First-principles data

Within ωB97M-V/SMD//B3LYP-D4 with 12 explicit outer waters, the aqueous-phase deprotonation reaction [MoCl(H2O)5]²⁺ → [MoCl(OH)(H2O)4]⁺ + H⁺ (remark: this method missed its lab check; the method's mean absolute error on like measurements is 1.6 log units) is found to have an acid dissociation exponent at 25 °C of 5.0 and a ΔG° of reaction at 25 °C of 28.4 kJ/mol.

Within r2SCAN-D4/SMD//B3LYP-D4 with no outer waters and a literature proton hydration energy, the dissociation of C8H5O4⁻ into H⁺ and C8H4O4²⁻ in water (ligand, in any protonation state: phthalate) (remark: the same calculation in ωB97M-V/SMD missed its lab check; the method's mean absolute error on like measurements is 3.4 log units) is found to have an acid dissociation exponent at 25 °C of 7.1.